DFT results

Crystal, Symmetry, Theory, Result
BaAgNbS4, P21/m, r²SCAN+rVV10, pressure derivative of the band gap -54.0 meV/GPa; theoretical band gap volume deformation potential 1.47 eV; hydrostatic bulk modulus 27.1 GPa
C2H4K2N8O2, "P21/c, #14", r²SCAN+rVV10, pressure derivative of the band gap -34.1 meV/GPa; theoretical band gap volume deformation potential 0.91 eV; theoretical V(∂Eg^dir/∂V) 0.08 eV; hydrostatic bulk modulus 26.7 GPa
La2CoTi3O10, I-4m2, r²SCAN+U, "pressure derivative of the band gap -63.0 meV/GPa; theoretical band gap volume deformation potential 9.11 eV; theoretical V(∂Eg^dir/∂V) 9.11 eV; volume dependence of the magnetic moment, ∂ln m/∂ln V 0.17; hydrostatic bulk modulus 144 GPa"
Y3La5O12, "I212121, #24", r2SCAN meta-GGA, pressure derivative of the band gap 0.2 meV/GPa; theoretical band gap volume deformation potential -0.03 eV; theoretical V(∂Eg^dir/∂V) -0.59 eV; hydrostatic bulk modulus 126 GPa
Hf2RuPdSb2, I-42d, r2SCAN meta-GGA, pressure derivative of the band gap 7.1 meV/GPa; theoretical band gap volume deformation potential -1.03 eV; theoretical V(∂Eg^dir/∂V) -1.13 eV; hydrostatic bulk modulus 146 GPa
ZnMgSe2, "Pna21, #33", r²SCAN+rVV10, pressure derivative of the band gap 78.3 meV/GPa; theoretical band gap volume deformation potential -4.57 eV; theoretical V(∂Eg^dir/∂V) -4.57 eV; hydrostatic bulk modulus 58.4 GPa
C11H12O6, P-1, r²SCAN+rVV10, pressure derivative of the band gap -122 meV/GPa; theoretical band gap volume deformation potential 1.58 eV; theoretical V(∂Eg^dir/∂V) 1.11 eV; hydrostatic bulk modulus 13.0 GPa
LiNb3Cl8, Cmce, r2SCAN meta-GGA, pressure derivative of the band gap -21.0 meV/GPa; theoretical band gap volume deformation potential 0.51 eV; theoretical V(∂Eg^dir/∂V) 0.51 eV; hydrostatic bulk modulus 24.4 GPa
InHfSbO6, P-31c, r2SCAN meta-GGA, pressure derivative of the band gap 50.5 meV/GPa; theoretical band gap volume deformation potential -8.17 eV; theoretical V(∂Eg^dir/∂V) -7.42 eV; hydrostatic bulk modulus 162 GPa
C16H20Cl2CuN8O6, "P-1, #2", r²SCAN+rVV10, pressure derivative of the band gap -31.6 meV/GPa; theoretical band gap volume deformation potential 0.54 eV; theoretical V(∂Eg^dir/∂V) 0.52 eV; hydrostatic bulk modulus 17.1 GPa
NiP2Se6, C2, r²SCAN+rVV10, pressure derivative of the band gap -92.6 meV/GPa; theoretical band gap volume deformation potential 2.08 eV; theoretical V(∂Eg^dir/∂V) 0.75 eV; hydrostatic bulk modulus 22.4 GPa
FeNiO3, "R3, #146", r²SCAN+U, "pressure derivative of the band gap 14.8 meV/GPa; theoretical band gap volume deformation potential -2.77 eV; theoretical V(∂Eg^dir/∂V) -2.83 eV; volume dependence of the magnetic moment, ∂ln m/∂ln V 0.48; hydrostatic bulk modulus 187 GPa"